{"formula": "ordered Cs₀.₅Rb₁.₅Se₃", "sg": "Cm, No. 8", "case": "(001) plane strained biaxially by -1.5%", "xc": "PBEsol", "strain energy per atom [meV/atom]": 1.674, "mean in-plane normal stress in the tension-positive convention [GPa]": -0.525}
{"formula": "GaAlN2", "sg": "R-3m", "case": "-2% biaxial strain in the (0001) plane", "xc": "revPBE+D3", "strain energy per atom [meV/atom]": 14.77, "mean in-plane normal stress in the tension-positive convention [GPa]": -13.89}
{"formula": "Pt₃Pb₂TeS", "sg": "R3m, No. 160", "case": "(0001) plane strained biaxially by +0.75%", "xc": "PBE", "strain energy per atom [meV/atom]": 0.208, "mean in-plane normal stress in the tension-positive convention [GPa]": 0.291}
{"formula": "SiGe", "sg": "P-6m2", "case": "+1.6% uniaxial strain along [11-20]", "xc": "Tersoff (force field)", "strain energy per atom [meV/atom]": 2.416, "σ_uniaxial (tensile > 0) [GPa]": 2.284}
{"formula": "Hf₂Zr₂C₃N", "sg": "R3̄m, No. 166", "case": "(101̄0) plane strained biaxially by -0.8%", "xc": "PET-OMat-S (machine-learned potential)", "strain energy per atom [meV/atom]": 2.534, "mean in-plane normal stress in the tension-positive convention [GPa]": -4.082}
{"formula": "BaPbS₂", "sg": "R3̄m, No. 166", "case": "-1% axial strain in the [112̄0] direction", "xc": "PBEsol", "strain energy per atom [meV/atom]": 0.506, "σ_uniaxial (tensile > 0) [GPa]": -0.540}
{"formula": "ScInO₃", "sg": "R32, No. 155", "case": "under uniaxial strain of +1.6% in the [112̄0] direction, other dimensions fixed", "xc": "PBEsol", "strain energy per atom [meV/atom]": 2.532, "σ_uniaxial (tensile > 0) [GPa]": 4.577}
{"formula": "Nb₂CN", "sg": "P4/mmm, No. 123", "case": "+4.5% axial strain in the [100] direction", "xc": "PET-OMat-S (machine-learned potential)", "strain energy per atom [meV/atom]": 18.20, "σ_uniaxial (tensile > 0) [GPa]": 11.29}